{"formula": "Ba2Si5N8", "sg": "Pmn21", "case": "Si vacancy, site 2a at 0 0.6 0.47", "xc": "r2SCAN with HSE06 band edges", "remark": "further charges may be stable", "unpaired electrons (charge +2)": 0.00, "unpaired electrons (charge +1)": 1, "unpaired electrons (charge -1)": 1, "unpaired electrons (charge -3)": 1, "unpaired electrons (charge -4)": 0.00}
{"formula": "Hf3CBi2", "sg": "Immm", "xc": "r2SCAN+rVV10", "exfoliation energy [meV/Å²]": 30.4, "exfoliation energy [meV/atom]": 73, "layer states at Fermi level [per eV per atom]": 0.52, "layer work function [eV]": 4.04, "layer thickness between outermost nuclei [Å]": 6.36}
{"formula": "Cu3As0.25Sb0.75Se4", "sg": "I-42m", "case": "disordered solid solution", "xc": "DFT (r2SCAN)", "mixing energy [meV/atom]": 1.1, "interaction parameter [eV per shared site]": 0.047, "density [g/cm³]": 5.73, "volume above Vegard's law [%]": 0.0}
{"formula": "kesterite Cu2ZnSnSe4", "case": "Vac_Sn center", "xc": "hybrid DFT (HSE06)", "remark": "further charges may be stable", "emission width at 300 K (hole capture at charge 0) [eV]": 0.28}
{"formula": "La5B2N6", "sg": "C2/m", "xc": "DFT (r2SCAN)", "formation energy [eV per atom]": -1.54}
{"formula": "BiB3O6", "sg": "Pca21", "case": "Pb on Bi's site", "xc": "r2SCAN with HSE06 band edges", "unpaired electrons (charge +1)": 0.00, "unpaired electrons (charge 0)": 1, "unpaired electrons (charge -1)": 0.00}
{"formula": "Ba2Bi2O5", "sg": "P21/c", "case": "neutral Bi vacancy, Bi-rich", "xc": "DFT (r2SCAN)", "formation energy [eV]": 4.63}
{"formula": "BaBi2B4O10", "sg": "P2_1/c", "case": "Vac_Bi center, at (0.27, 0.65, 0.63), Wyckoff 4e, for the growth condition that minimizes the defect's E_f", "xc": "r2SCAN with HSE06 band edges", "formation energy with Fermi level at valence band top (charge +3) [eV]": 3.26, "formation energy with Fermi level at valence band top (charge +2) [eV]": 3.03, "formation energy with Fermi level at valence band top (charge +1) [eV]": 3.71, "formation energy with Fermi level at valence band top (charge 0) [eV]": 5.25, "formation energy with Fermi level at valence band top (charge -1) [eV]": 6.28, "formation energy with Fermi level at valence band top (charge -2) [eV]": 7.11}
{"formula": "ordered Fe3Sn0.5Si0.5(100)", "sg": "P4/mmm", "case": "top layer Fe3Si, then Fe3Sn and, on the other side, top layer Fe3Sn, then Fe3Si", "xc": "DFT (r2SCAN)", "mean surface energy [J/m²]": 1.88, "mean tensile surface stress averaged over directions [N/m]": 2.4}
{"formula": "Ba3NbP3O(001)", "sg": "Pnma", "case": "top layer Ba3P, then 2 P", "xc": "r2SCAN+rVV10", "outer atoms move out from slab middle (P) [Å]": 0.03}
{"formula": "ErPO4", "sg": "I4_1/amd", "xc": "DFT (r2SCAN)", "nearest neighbours (P–O) [Å]": 1.54, "nearest neighbours (Er–O) [Å]": 2.28}
{"formula": "orthorhombic SrH2(101)", "case": "top layer SrH, then H", "xc": "DFT (r2SCAN)", "empty surface states below conduction bottom [eV]": 0.20, "tensile surface stress averaged over directions [N/m]": -0.2}
{"formula": "Ba5ScTi4O15", "sg": "Cm", "xc": "DFT (r2SCAN)", "nearest neighbours (Ti–O) [Å]": 1.82, "nearest neighbours (Sc–O) [Å]": 2.06, "nearest neighbours (Ba–O) [Å]": 2.79}
{"formula": "La2CuS4 (lanthanum copper sulfide)", "sg": "P2_1/c", "case": "(001) face, top layer S, then S and La, from the bulk band edges", "xc": "hybrid DFT (HSE06)", "electron affinity [eV]": 3.01}
{"formula": "InGeO3", "sg": "P-31m", "case": "Vac_O center", "xc": "r2SCAN with HSE06 band edges", "transition level above valence band (+2/+1) [eV]": 1.08, "transition level below conduction band (+2/+1) [eV]": 1.65, "transition level above valence band (+1/0) [eV]": 1.24, "transition level below conduction band (+1/0) [eV]": 1.50}
{"formula": "ordered Hf0.25Ti0.75C(100)", "sg": "Pm-3m", "case": "top layer Ti2C2, then HfTiC2", "xc": "DFT (r2SCAN)", "work function [eV]": 4.65}
{"formula": "RbGdS2 (rubidium gadolinium sulfide)", "sg": "R-3m", "case": "(0001) face, top layer half a plane of Rb, then S", "xc": "r2SCAN+rVV10", "surface energy [J/m²]": 0.62}
{"formula": "NiPt8 intermetallic", "sg": "I4/mmm", "case": "neutral Vac_Pt center, 8h site at (0.34, 0.34, 0), Pt-rich conditions", "xc": "DFT (r2SCAN)", "formation energy [eV]": 0.77}
{"formula": "beta-Si3N4", "case": "B_Si–C_Si complex", "xc": "hybrid DFT (HSE06)", "remark": "some electrons of B_Si–C_Si(-4) may be the host's own; B_Si–C_Si(-4) may not be converged; shallow levels aren't counted", "lowest stable charge [e]": -4}
{"formula": "Mo2C", "sg": "Pbcn", "case": "dilute Co solute", "xc": "DFT (r2SCAN)", "remark": "it replaces Mo; with a chemical potential of -0.08 eV for the replaced atom", "heat of solution from its element [eV]": 1.19}
{"formula": "Zn2Ni3O8", "sg": "C2/m", "case": "(110) surface, ending in O over O and Zn", "xc": "r2SCAN+U", "outer atoms move out from slab middle (O) [Å]": 0.06}
{"formula": "ordered Mg0.75Hg0.25Se", "sg": "P-43m", "case": "Se_Hg center", "xc": "r2SCAN+rVV10 with HSE06 band edges", "remark": "further charges may be stable", "zero phonon line (electron capture at charge +1) [eV]": 1.53, "relaxation energy (electron capture at charge +1) [eV]": 0.69, "mean phonon energy (electron capture at charge +1) [meV]": 24, "classical barrier to nonradiative capture (electron capture at charge +1) [eV]": 0.26, "emission peak if radiative (electron capture at charge +1) [eV]": 0.84, "emission width at 300 K (electron capture at charge +1) [eV]": 0.46}
{"formula": "perovskite-type LaRh3B(111)", "case": "top layer half a plane of B, then LaRh3", "xc": "DFT (r2SCAN)", "tensile surface stress averaged over directions [N/m]": 2.2}
{"formula": "AgC5O3NH4S", "sg": "C2", "xc": "hybrid DFT (HSE06)", "theoretical layer band gap [eV]": 2.65}